First-principles data

crystal & symmetry & case & functional & remark & top optical phonon [cm⁻¹] \\
\hline
ZrPd2In & Fm-3m & - & HISS & without LO-TO splitting & 172 \\
Pt1 Si1 & P4/nmm & - & PET-OMat-S (machine-learned potential) & without LO-TO splitting & 373 \\
Al1 As1 In3 N3 & Cm & - & PBEsol & without LO-TO splitting & 635 \\
Pd1 Sn4 & Ccce & using the AuSn4 cell parameters & PBEsol & without LO-TO splitting & 147 \\
Ca1 Co1 La1 Rh1 & Amm2 & - & MACE-MPA-0 (machine-learned potential) & doubtful: it relaxed to a cell whose proportions differ from the given one's by over 8%; without LO-TO splitting & 226 \\
scheelite-type AgTcO4 & I41/a & - & PBEsol & without LO-TO splitting & 866 \\
TiRhGa & P63/mmc & - & PET-OMAD-S (machine-learned potential) & without LO-TO splitting & 306 \\
Au1 Ga1 Mg2 Sr1 & I4mm & - & PET-OMAD-S (machine-learned potential) & without LO-TO splitting & 252 \\
In4 Pt1 & Pm-3m & - & SOGGA & without LO-TO splitting & 250 \\
K1 Na1 Rb1 Sb1 & F-43m & - & PBEsol & without LO-TO splitting & 126 \\
Ag2 B1 Ga1 O4 & I-4 & (001) in-plane biaxial strain of -0.75% & HSE06 & without LO-TO splitting & 891 \\
Al4 At4 Se1 Te3 & P1 & P = 0.5 GPa & r²SCAN+D3(BJ) & without LO-TO splitting & 394 \\